HSE06 + SOC run on InGa2AlO6 [C2/c, #15], holes finished: Seebeck coefficient at 900 K (doping 1e+18 per cm³) = 782 μV/K, Seebeck coefficient at 900 K (doping 1e+19 per cm³) = 584 μV/K, Seebeck coefficient at 900 K (doping 1e+20 per cm³) = 385 μV/K, Seebeck coefficient at 900 K (doping 1e+21 per cm³) = 186 μV/K
r²SCAN + SOC run on InGa2As3 [Cc, #9], holes (remark: The undoped crystal's own electrons and holes change the coefficient by 10 μV/K or more up to 10¹⁸ per cm³ at 900 K, and the second set's often at heavier doping and lower temperature too. Those values hang on the gap, and on giving electrons and holes the same relaxation time. r2SCAN usually makes a gap too narrow. HSE06 gives these bands a gap of 0.91 eV) finished: Seebeck coefficient at 900 K (doping 1e+18 per cm³) = 216 μV/K, Seebeck coefficient at 900 K (doping 1e+19 per cm³) = 421 μV/K, Seebeck coefficient at 900 K (doping 1e+20 per cm³) = 243 μV/K, Seebeck coefficient at 900 K (doping 1e+21 per cm³) = 104 μV/K
r²SCAN + SOC run on AgIn2SbTe2 [Cmc2_1, #36], electrons (remark: The undoped crystal's own electrons and holes change the coefficient by 10 μV/K or more up to 10¹⁸ per cm³ at 600 K and up to 10¹⁹ at 900 K, and the second set's often at heavier doping and lower temperature too. Those values hang on the gap, and on giving electrons and holes the same relaxation time. r2SCAN usually makes a gap too narrow. HSE06 gives these bands a gap of 0.35 eV) finished: Seebeck coefficient at 900 K (doping 1e+18 per cm³) = -119 μV/K, Seebeck coefficient at 900 K (doping 1e+19 per cm³) = -163 μV/K, Seebeck coefficient at 900 K (doping 1e+20 per cm³) = -175 μV/K
HSE06 + SOC run on YAl3C3 [P63/mmc], electrons finished: Seebeck coefficient at 900 K (doping 1e+18 per cm³) = -232 μV/K, Seebeck coefficient at 900 K (doping 1e+19 per cm³) = -400 μV/K, Seebeck coefficient at 900 K (doping 1e+20 per cm³) = -232 μV/K, Seebeck coefficient at 900 K (doping 1e+21 per cm³) = -84 μV/K
r²SCAN + SOC run on AgTaO3 [R-3c, #167], holes finished: Seebeck coefficient at 900 K (doping 1e+18 per cm³) = 886 μV/K, Seebeck coefficient at 900 K (doping 1e+19 per cm³) = 688 μV/K, Seebeck coefficient at 900 K (doping 1e+20 per cm³) = 490 μV/K, Seebeck coefficient at 900 K (doping 1e+21 per cm³) = 292 μV/K
HSE06 + SOC run on Ba2Ta2O7 [Imma, #74], holes finished: Seebeck coefficient at 900 K (doping 1e+18 per cm³) = 787 μV/K, Seebeck coefficient at 900 K (doping 1e+19 per cm³) = 589 μV/K, Seebeck coefficient at 900 K (doping 1e+20 per cm³) = 391 μV/K, Seebeck coefficient at 900 K (doping 1e+21 per cm³) = 196 μV/K
r²SCAN + SOC run on PbFCl-type SrClF, holes (remark: The holes are so heavy that they may hop rather than move in bands, which the calculation assumes) finished: Seebeck coefficient at 900 K (doping 1e+18 per cm³) = 889 μV/K, Seebeck coefficient at 900 K (doping 1e+19 per cm³) = 690 μV/K, Seebeck coefficient at 900 K (doping 1e+20 per cm³) = 492 μV/K, Seebeck coefficient at 900 K (doping 1e+21 per cm³) = 296 μV/K
r²SCAN + SOC run on Sr2VN3 [C2/c, #15], holes finished: Seebeck coefficient at 900 K (doping 1e+18 per cm³) = 757 μV/K, Seebeck coefficient at 900 K (doping 1e+19 per cm³) = 559 μV/K, Seebeck coefficient at 900 K (doping 1e+20 per cm³) = 361 μV/K, Seebeck coefficient at 900 K (doping 1e+21 per cm³) = 170 μV/K
HSE06 + SOC run on TlNbOBr4 [C2], holes finished: Seebeck coefficient at 900 K (doping 1e+18 per cm³) = 632 μV/K, Seebeck coefficient at 900 K (doping 1e+19 per cm³) = 435 μV/K, Seebeck coefficient at 900 K (doping 1e+20 per cm³) = 246 μV/K, Seebeck coefficient at 900 K (doping 1e+21 per cm³) = 101 μV/K
HSE06 + SOC run on RbYS2 [R-3m], holes finished: Seebeck coefficient at 900 K (doping 1e+18 per cm³) = 716 μV/K, Seebeck coefficient at 900 K (doping 1e+19 per cm³) = 518 μV/K, Seebeck coefficient at 900 K (doping 1e+20 per cm³) = 325 μV/K, Seebeck coefficient at 900 K (doping 1e+21 per cm³) = 158 μV/K
r²SCAN + SOC run on KCd(CO3)F [P-6c2], electrons finished: Seebeck coefficient at 900 K (doping 1e+18 per cm³) = -562 μV/K, Seebeck coefficient at 900 K (doping 1e+19 per cm³) = -364 μV/K, Seebeck coefficient at 900 K (doping 1e+20 per cm³) = -178 μV/K
r²SCAN + SOC run on BaNb2O6 [Pbam, #55], holes finished: Seebeck coefficient at 900 K (doping 1e+18 per cm³) = 808 μV/K, Seebeck coefficient at 900 K (doping 1e+19 per cm³) = 610 μV/K, Seebeck coefficient at 900 K (doping 1e+20 per cm³) = 412 μV/K, Seebeck coefficient at 900 K (doping 1e+21 per cm³) = 218 μV/K
HSE06 + SOC run on C6H3CsN2O6 [P-1, #2], electrons finished: Seebeck coefficient at 900 K (doping 1e+18 per cm³) = -727 μV/K, Seebeck coefficient at 900 K (doping 1e+19 per cm³) = -528 μV/K, Seebeck coefficient at 900 K (doping 1e+20 per cm³) = -329 μV/K, Seebeck coefficient at 900 K (doping 1e+21 per cm³) = -119 μV/K
HSE06 + SOC run on pyrochlore Lu2Ti2O7, electrons finished: Seebeck coefficient at 900 K (doping 1e+18 per cm³) = -756 μV/K, Seebeck coefficient at 900 K (doping 1e+19 per cm³) = -558 μV/K, Seebeck coefficient at 900 K (doping 1e+20 per cm³) = -365 μV/K, Seebeck coefficient at 900 K (doping 1e+21 per cm³) = -196 μV/K
r²SCAN + SOC run on Ga2GeO4 [Ama2], electrons finished: Seebeck coefficient at 900 K (doping 1e+18 per cm³) = -806 μV/K, Seebeck coefficient at 900 K (doping 1e+19 per cm³) = -608 μV/K, Seebeck coefficient at 900 K (doping 1e+20 per cm³) = -410 μV/K, Seebeck coefficient at 900 K (doping 1e+21 per cm³) = -220 μV/K
r²SCAN + SOC run on Tl2CO3 [C2/m, #12], holes finished: Seebeck coefficient at 900 K (doping 1e+18 per cm³) = 782 μV/K, Seebeck coefficient at 900 K (doping 1e+19 per cm³) = 584 μV/K, Seebeck coefficient at 900 K (doping 1e+20 per cm³) = 386 μV/K, Seebeck coefficient at 900 K (doping 1e+21 per cm³) = 194 μV/K